Simulation summary

amorphous In-Ga oxide (In:Ga = 1:5), O atom (bonded to 1 In and 2 Ga; 3.03 Å from the defect) at an O vacancy (charge 0; the missing O was bonded to 1 In and 2 Ga; nearest metals In at 1.4 Å, Ga at 1.5 Å, Ga at 2.5 Å, In at 3.4 Å and Ga at 3.6 Å) | r²SCAN (remark: not checked against measurements; a learned potential made the glass; with the core hole its sign may differ) | O 1s XPS binding energy shift (initial-state approximation) referenced to the mean of all O sites in the defect-free film: 0.13 eV | initial-state O 1s core-level shift (CLS) from the same atom's binding energy in the pristine structure: -0.09 eV
amorphous In-Ga oxide (In:Ga = 1:2), O atom (bonded to 1 In and 2 Ga; 2.75 Å from the defect) at an O vacancy holding one H (charge +1; as H on metal; the missing O was bonded to 3 Ga; nearest metals Ga at 1.9 Å, Ga at 2.3 Å, Ga at 2.7 Å, Ga at 2.9 Å and Ga at 2.9 Å) | r²SCAN (remark: not checked against measurements; a learned potential made the glass; without the cell's charged background, about 0.2 eV higher per unit of positive charge; with the core hole its sign may differ) | O 1s XPS binding energy shift (initial-state approximation) referenced to the mean of all O sites in the defect-free film: -0.01 eV | initial-state O 1s core-level shift (CLS) from the same atom's binding energy in the pristine structure: 0.16 eV
non-crystalline Ga-Zn oxide of metal composition Ga:Zn = 2:1, O atom (bonded to 2 Ga and 1 Zn; 3.60 Å from the defect) at interstitial H (charge -1; as a hydroxyl; nearest metals Ga at 2.4 Å, Zn at 2.7 Å, Ga at 2.8 Å, Ga at 3.0 Å and Ga at 3.0 Å) | r²SCAN (remark: not checked against measurements; a learned potential made the glass; metals trap two of the electrons; without the cell's charged background, about 0.2 eV higher per unit of positive charge; with the core hole its sign may differ) | O 1s XPS binding energy shift (initial-state approximation) referenced to the mean of all O sites in the defect-free film: 0.19 eV | initial-state O 1s core-level shift (CLS) from the same atom's binding energy in the pristine structure: -0.06 eV
a-In–Ga–Zn–O with cation ratio In:Ga:Zn = 2:3:1, O atom (bonded to 1 In and 2 Ga; 3.16 Å from the defect) at an O vacancy holding one H (charge +1; as H on metal; the missing O was bonded to 1 In, 2 Ga and 1 Zn; nearest metals Ga at 2.0 Å, Zn at 2.1 Å, In at 2.3 Å, Ga at 2.4 Å and Ga at 3.4 Å) | r²SCAN (remark: not checked against measurements; a learned potential made the glass; includes a lasting rearrangement of the glass; without the cell's charged background, about 0.2 eV higher per unit of positive charge; with the core hole its sign may differ) | O 1s XPS binding energy shift (initial-state approximation) referenced to the mean of all O sites in the defect-free film: -0.19 eV | initial-state O 1s core-level shift (CLS) from the same atom's binding energy in the pristine structure: -0.12 eV